Computed values

Na2TlCeSe4 in P2/m / r2SCAN+rVV10 / states at the Fermi level per eV per atom of its element (Tl 6s): 0.32 / states at the Fermi level per eV per atom of its element (Tl 6p): 0.011 / states at the Fermi level per eV per atom of its element (Ce 5d): 0.10 / states at the Fermi level per eV per atom of its element (Ce 4f): 4.79 / states at the Fermi level per eV per atom of its element (Se 4p): 0.11
Pu₂SnCl₈ in C2/m, no. 12 / r2SCAN+rVV10 / formation energy: -2.10 eV per atom
BaC2O4 in P-1 / DFT-HSE06 / calculated least direct gap: 5.05 eV / calculated band gap with spin-orbit coupling: 4.87 eV
LaGaSn in P3m1, no. 156 / DFT-r2SCAN / field gradient Vzz (La): 4.97 ×10²¹ V/m² / field gradient's asymmetry (La): 0.00 / quadrupole coupling size (La): 24.8 MHz / highest NQR line (La): 5.31 MHz / field gradient Vzz (Ga): -0.06 ×10²¹ V/m² / field gradient's asymmetry (Ga): 0.00